According to r2SCAN, an O atom (neighbours Zn at 1.92 Å (which has 4 O), Zn at 1.93 Å (4 O), In at 2.08 Å (5 O); 2.77 Å from the defect) at an O vacancy holding one H (charge -1; as H on metal; the missing O was bonded to 3 In and 1 Zn; nearest metals In at 2.0 Å, In at 2.1 Å, Zn at 2.4 Å, Zn at 3.2 Å and Zn at 3.2 Å) in amorphous In-Ga-Zn-O (In:Ga:Zn = 2:1:3) (remark: not checked against measurements; a learned potential made the glass; it may ionize in a larger cell; metals trap two of the electrons, and in HSE06 such forms are almost never as stable as charge +1; includes a lasting rearrangement of the glass; without the cell's charged background, about 0.2 eV higher per unit of positive charge; with the core hole its sign may differ) has an initial-state O 1s core-level shift (CLS) from the mean O binding energy in the defect-free film of -0.97 eV and an initial-state oxygen 1s core-electron binding energy minus that of the same atom without the defect of -0.73 eV.
At the r2SCAN level, a freestanding 0.65-nm-diameter nanowire oriented along the [110] direction of Ta2Si (space group I4/mcm, tetragonal) (18 atoms per unit cell, composition Ta12Si6) (remark: this method missed its lab check on elements' work functions; magnetic here, unlike the bulk, perhaps spuriously; counted from a Fermi level inside its gap) shows a WF of 3.79 eV.
According to r2SCAN+rVV10, a C atom (in CHO2; bonded to H and 2 O) of reacted HCOOH (split into CHO2 (on Hf) and H (on O)) on non-crystalline HfO2 carrying 6.7 fluorine atoms per nm² of surface (adsorbed at a surface density of 0.84 × 10¹⁴ per cm²) (remark: one small patch, and a learned potential made the glass; the surface is metastable, as it has a lower form; other products may be lower) has a bonded C–H distance of 1.10 Å, a minimum bond distance r_min(C–O) of 1.25 Å, a longest C–O bond of 1.27 Å and a vertical position with respect to the top non-H surface atom prior to adsorption of -1.3 Å.
According to HSE06 on r2SCAN geometries (VASP), Sc solute atom at an B lattice site, coherent TB on (111), in BAs (space group F-43m, cubic) (rotation twin, charge state 0, relative to the same site in the bulk) (remark: not checked against measurements; a lower structure may be missing) has a site energy at 1.1 Å from the fault center toward the anion face (hexagonal stacking) of 0.076 eV and a site energy at 1.7 Å from the fault center toward the cation face (cubic stacking) of -0.133 eV.
According to PBE0-D4//rev-vdW-DF2, gaseous Hf2(C6H15NSi)2(NMe2)4 in the saturated vapor over solid Hf2(C6H15NSi)2(NMe2)4 (C6H15NSi has SMILES CC[Si]([N-2])(CC)CC) (hypothetical molecular crystal built by substitution into the Ti analogue's structure, P21/c, 2 f.u. per primitive cell) (remark: the same calculation in rev-vdW-DF2 missed its lab check on differences between like compounds; melting and decomposition are ignored; this method overstates metal-organics' vapor pressures, on average over tenfold) has a mol. frac. at temp. where VP is 1 Torr of 1.
According to HISS, an O dangling bond (backed by one Al) near the interface of amorphous Al2O3 on monolayer MoS2 (0.9 Å into the amorphous Al2O3 from interface 2, total charge 0, reaction: O-H → bare O + H on a nearby anion) (remark: one path at one site in one model; the atom ends bonded to another, not bare; not checked against measurements) has a reaction energy, ΔE of 3.57 eV.
According to harmonic transition-state theory on rev-vdW-DF2, the decomposition of adsorbed PH3 to adsorbed PH2 and adsorbed H on the silicon-terminated (10-11) face of hexagonal MoSi2 (remark: this method missed its lab check on barriers; the surface itself rearranges) has a log10 of the reverse rate coefficient in s⁻¹ per surface site at 300 °C, for unit coverages of the reacting species of 1.6.
According to r2SCAN+rVV10, Mg-substituted BaTiO3 perovskite (1 Mg replacing Ti, 1 O vacancy, 8-f.u. cell) (lowest-energy config. found, stress = 0, SG Cm) (remark: not checked against measurements) has a relative contribution of O orbitals to the VB edge of 0.98, a fractional contribution of titanium to the conduction band edge of 0.92 and a fractional contribution of oxygen to the conduction band edge of 0.07.
At the PBEsol on HSE06 geometries level, Cr on Si's site in Si2N2O (space group Cmc21) (charge 0, spin 1, about C1 symmetry, nucleus: Cr with 1 O at 1.73 Å and 3 N at 1.82 to 1.84 Å, part of the defect and with the most spin) shows an integrated spin magnetization in the atom's Voronoi volume of 1.781 electrons.
At the rev-vdW-DF2 level, the band of the Si-C stretch of CH2 bonded to C and Si (mixed with the skeletal bend at Si bonded to C, two Cl and O; symmetric Si-O stretch of O bonded to two Si; one mode per cell) at the reacting site after the step O-H* + Si(nPr)Cl3 → O-Si(nPr)Cl2* + HCl on amorphous SiO2 with 4.1 OH per nm² (1.5 nm² cell) (remark: such values missed their lab check in r2SCAN+rVV10; one small patch, and a learned potential made the glass; the product may have lower forms) shows a harmonic frequency ω of 764 cm^-1.
According to r2SCAN, a Zn atom (with a share of the trapped electrons; neighbours O at 1.97, 2.00 and 2.10 Å; nearest metal In at 2.54 Å; 1.42 Å from the defect) at an O vacancy (charge 0; the missing O was bonded to 2 In, 1 Ga and 1 Zn; nearest metals Zn at 1.4 Å, In at 1.8 Å, In at 2.3 Å, Ga at 2.7 Å and Ga at 3.8 Å) in amorphous In-Ga-Zn-O (In:Ga:Zn = 2:3:1) (remark: such values missed their lab check; a learned potential made the glass; the sign means little, as η is near 1) has a ⁶⁷Zn NMR quadrupolar coupling parameter C_Q of -17.3 MHz and an asymmetry parameter of the nuclear quadrupole interaction of 0.97.
At the HSE06 level, a Ga-site vacancy close to the interface of SiO2 on the polar GaN faces (d = 3.9 Å from interface 2 into GaN, (000-1) N-face of GaN abutting SiO2, NN: 4 N) (remark: one site in one model; not converged with the cell's size; an unsure charge correction; this method missed its lab check) shows a disproportionation energy U_eff for 2 D^q → D^(q+1) + D^(q−1), q = -2 of 0.31 eV.
At the r2SCAN level, N on O's site next to N on O's site in HfSiO4 (space group I41/amd) (in its lowest form at each charge) (remark: the pair may not be bound; not checked against measurements) shows a P_min (q = -2, EF at VBM), lowest principal value of the elastic dipole tensor Pij (P > 0 for expansion) of 8.1 eV, an elastic dipole tensor, middle principal component, q = -2, EF at VBM, positive if the defect expands the lattice of 9.3 eV and a P1 in the -2 charge state for EF = Ev (elastic dipole principal values ordered P1 ≥ P2 ≥ P3, positive for dilatation of the crystal) of 15.4 eV.
According to HSE06 on r2SCAN+rVV10 geometries, a single sheet of InTe in the GaSe structure type on a polar single sheet of Ga2Se3 in the α-In2Se3 structure type (√3×√3 on 2×2 cells, rotated by 30°, the polar layer strained to fit, the polar layer's dipole away from GaSe-type InTe, which lies on its sixfold side) (remark: not checked against measurements) has a valence band offset (GaSe-type InTe's edge minus the polar layer's) of 0.644 eV, a valence band edge of GaSe-type InTe relative to the vacuum below the polar layer of -4.499 eV, a conduction band offset (GaSe-type InTe's edge minus the polar layer's) of 0.997 eV and a conduction band edge of GaSe-type InTe relative to the vacuum below the polar layer of -2.299 eV.
According to r2SCAN, low-density amorphous SiO2 with a single Mo interstitial (charge +1 e, most stable site in each amorphous cell, cell-averaged) (remark: this method missed its lab check; the glass is a bond-switching model) has a distance between Mo and the closest atom of 2.27 Å.
At the TASK level, nitrogen vacancy (V_N) in the vicinity of the HfO2/GaN(0001) interface (in the GaN, 1.5 Å away from interface 1 with HfO2, gallium face (0001)) (remark: one site in one model; a metastable level in HSE06; the same calculation in HSE06 missed its lab check) shows a defect transition level (0/-1) above EV of GaN of 2.18 eV.
At the PBE0-D3(BJ) on r2SCAN+rVV10 geometries level, the reaction Si-O + NH3 → Si-NH2 + H-O of one molecule with one Si-O bond in borosilicate glass with four B to 15 Si (modelled as Si30B8O72) (at one 1.63 Å bond picked for a low transition state and for a low product, with the attacked Si bonded to 4 O, and the leaving O to 1 B and 1 Si at an angle of 137° to the bond) (remark: the same calculation in r2SCAN+rVV10 missed its lab check on reaction energies; the glass is a bond-switching model) shows a ΔEr with respect to the isolated gas molecule and the empty glass host (exothermic if < 0) of -0.35 eV.
According to DD-PBE0 on HSE06 geometries, N on O's site next to Zn on Ga's site in β-Ga2O3 (space group C2/m) (charge +2, spin 1, on the Ga site with 4 O at a mean 1.84 Å and the O site with 3 Ga at a mean 1.91 Å, about C1 symmetry, nucleus: Ga with 4 O at 1.78 to 2.05 Å, 2.77 Å from the atom with the most spin) (remark: the ground state is unsure; the isotropic part lacks core polarization) has a gallium-69 contact hyperfine constant of 33.2 MHz and a dipolar hyperfine coupling T(⁶⁹Ga) (A∥ = A_iso + 2T) of 5.56 MHz.
At the binary-encounter-Bethe (BEB) theory on G0W0 levels//ωB97X-D3(BJ) level, gaseous Mn(OH)(hfac) (name: (hexafluoroacetylacetonato)(hydroxo)manganese) (remark: not checked against measurements) shows an electron collisional ionisation rate coefficient in a Maxwellian plasma with kT_e = 2 eV of 2.4e-16 m³/s, an electron collisional ionisation rate coefficient in a Maxwellian plasma with kT_e = 3 eV of 2.3e-15 m³/s, an electron collisional ionisation rate coefficient in a Maxwellian plasma with kT_e = 5 eV of 1.8e-14 m³/s and an electron collisional ionisation rate coefficient in a Maxwellian plasma with kT_e = 10 eV of 1.1e-13 m³/s.
According to RPBE on r2SCAN geometries, tungsten replacing aluminum in Al3Ni2 (space group P-3m1, trigonal) (lowest of the nonequivalent sites, elemental-reference or zero-vacancy-energy bounds for the rich limits, equilibrium with other compounds disregarded) (remark: not checked against measurements) has a heat of solution of bulk tungsten at the Ni-rich limit of 1.41 eV and a heat of solution of bulk tungsten at the Al-rich limit of 2.41 eV.
At the r2SCAN level, potassium diffusion by exchange with a vacancy in RhSi (space group Pnma, orthorhombic) (substitutional on the Si site, paired with a Si vacancy, b < a < c setting) (remark: not checked against measurements; activation energies built on it missed their lab check) shows an energy barrier for migration parallel to [010] of 2.22 eV, an Em (3D), upper bound of 2.90 eV and a highest transition-state energy among the impurity hops, referenced to the ground-state impurity–vacancy complex of 2.22 eV.
At the PBEsol level, an anatase cell of 16 TiO2 units with 1 Y and 1 P occupying Ti positions (most stable configuration found, fully relaxed, Pm symmetry, ideal anatase axes, a ≤ b) (remark: not checked against measurements; includes local shifts around the defects) shows an average a-axis polar displacement of titanium atoms of 0.000 Å, a mean Ti polar displacement along the b axis of 0.005 Å and an average Ti polar off-centering along c of 0.000 Å.
At the ωB97M-V//ωB97X-D3(BJ) level, gas-phase electron-impact dissociative ionization of WOCl4·THF to neutral WOCl4 + THF⁺, with 2 electrons outgoing (thf: tetrahydrofuran) (remark: not checked against measurements) shows a reaction threshold energy from thermochemistry at 0 K of 10.15 eV.
According to transition-state theory on r2SCAN+rVV10, the reaction Al-O + H2 → Al-H + H-O of one molecule with one Al-O bond in non-crystalline HfAl2O5 (at a representative 1.79 Å Al–O bond, with the attacked Al coordinated by 4 O, and the leaving O by 1 Al and 2 Hf at 120° and 128° to that bond) (remark: not checked against measurements; a learned potential made the glass; other bonds change too; the attacked bond doesn't fully break; no tunnelling or back reaction) has a log10(A/s⁻¹) at 25 °C (ZPE term included in A) of 13.3, a log10(A/s⁻¹) at 400 °C (ZPE term included in A) of 12.9 and a log10(A/s⁻¹) at 900 °C (ZPE term included in A) of 12.7.